1. gas-phase dissociation Si(CH2tBu)F3⁺ (in loosely held pieces) → SiF3⁺ + CH2tBu: ωB97M-V//ωB97X-D3(BJ) (remark: not checked against measurements) dissociation energy at 0 K 3.54 eV
2. formation of the O⁺ fragment ion from gaseous VO(OH)⁺ by neutral loss of V(OH): ωB97M-V//ωB97X-D3(BJ) (remark: not checked against measurements) dissociation energy at 0 K 11.94 eV
3. gas-phase dissociation SnMe3(SiCl3)⁺ → SnMe2(SiCl3)⁺ + CH3: ωB97M-V//ωB97X-D3(BJ) (remark: not checked against measurements) dissociation energy at 0 K 1.09 eV
4. the gas-phase dissociation In(vinyl)2⁻ → In(vinyl)⁻ + C2H3: ωB97M-V//ωB97X-D3(BJ) (remark: not checked against measurements) dissociation energy at 0 K 2.78 eV
5. gas-phase dissociation Cu(acac)(PF3)⁺ → Cu(acac)⁺ + PF3, acac: acetylacetonato: ωB97M-V//ωB97X-D3(BJ) (remark: not checked against measurements; the double hybrid and the other functionals disagree) dissociation energy at 0 K 1.18 eV
6. gas-phase dissociation Si(OH)3(OEt)⁺ → Si(OH)2(OEt)⁺ + OH: ωB97M-V//ωB97X-D3(BJ) (remark: not checked against measurements) dissociation energy at 0 K 2.47 eV
7. the gas-phase dissociation SiMe2(OMe)⁺ → SiMe(OMe) + CH3⁺: ωB97M-V//ωB97X-D3(BJ) (remark: not checked against measurements) dissociation energy at 0 K 5.97 eV
8. the gas-phase dissociation TiCl(NH3)⁻ → Ti(NH3) + Cl⁻: ωB97M-V//ωB97X-D3(BJ) (remark: not checked against measurements; spin-contaminated) dissociation energy at 0 K 1.84 eV
9. gas-phase dissociation SeCl(NMe2)⁺ → Se(NMe2)⁺ + Cl: ωB97M-V//ωB97X-D3(BJ) (remark: not checked against measurements) dissociation energy at 0 K 2.16 eV
10. gas-phase dissociation LaMe2(OH)⁺ → LaMe(OH) + CH3⁺: ωB97M-V//ωB97X-D3(BJ) (remark: not checked against measurements) dissociation energy at 0 K 5.29 eV
11. gas-phase dissociation TaF5(NCMe)⁺ (rearranged) → TaF4(NCMe) + F⁺, NCMe: acetonitrile: ωB97M-V//ωB97X-D3(BJ) (remark: not checked against measurements) dissociation energy at 0 K 11.76 eV
12. gas-phase dissociation Y(EtCp)2⁺ (rearranged) → Y(EtCp)⁺ (rearranged) + EtCp: ωB97M-V//ωB97X-D3(BJ) (remark: not checked against measurements) dissociation energy at 0 K 5.17 eV